First-principles data

compound	symmetry	system	functional	remark	result
free-standing (-111) slab of monoclinic (P21/c) ZrO2 with 4 cation layers	-	zero adsorbate coverage	LDA on r2SCAN+rVV10 geometries	not checked against measurements	surface energy γ (mean of both faces) 1.29 J m⁻²; energy with respect to the bulk monoclinic (P21/c) phase 447.9 meV per cation; abs(E_vac(top face) − E_vac(bottom face)) 0.00 eV
isolated slab with 8 metal-atom layers built from bulk P42/nmc HfO2 in the (112) orientation	-	indexed using lattice parameters 3.6, 3.6 and 5.2 Å, applied biaxial strain of -1.5%, nothing adsorbed	r2SCAN on r2SCAN+rVV10 geometries	not checked against measurements; it may have no barrier to the lower form; only metastable	surface energy γ (mean of both faces, relative to the equally strained crystal) 1.74 J m⁻²; E_rel (ref. bulk m-phase, P21/c, at zero strain) 646.2 meV per cation; abs(E_vac(top face) − E_vac(bottom face)) 0.00 eV
a free-standing (101) film of 6 cation layers cut from polar orthorhombic (Pca21) Hf0.5Zr0.5O2	-	polar axis c, Hf and Zr in alternate planes, with 1 × (OH⁻ added on the positive face and H⁺ added on the negative face) per 37 Å² cell	PBEsol on r2SCAN+rVV10 geometries	not checked against measurements	surface energy γ (mean of both faces, relative to the crystal and free H2O at 0 K) 1.19 J m⁻²; ΔE vs. bulk m-phase (P21/c) and free H2O at 0 K 512.5 meV per cation; ΔE_bulk of the parent phase relative to the m-phase (P21/c) 55.2 meV per cation; energy of reaction of the pristine film with H2O, per charge pair formed on its faces (negative if exothermic) -2.767 eV
Ni2Al3	P-3m1	(01-11) surface, outer planes as cut: Al/Ni/Al/Al at depths of 0.0/0.5/0.9/1.9 Å, axes: 4.0 × 4.0 × 4.9 Å	optB88-vdW//rev-vdW-DF2	not checked against measurements	surface energy γ (at mid-range chemical potentials) 2.11 J m⁻²
a free-standing (101) film of 6 cation layers cut from rutile (P42/mnm) TiO2	-	2×1 cell, with 5 H2O taken up on each face per 50 Å² cell	r2SCAN+rVV10	this method missed its lab check	surface energy γ (mean of both faces, relative to the crystal and free H2O at 0 K) -0.55 J m⁻²; reaction energy per H2O taken up by the bare film (negative if exothermic) -1.253 eV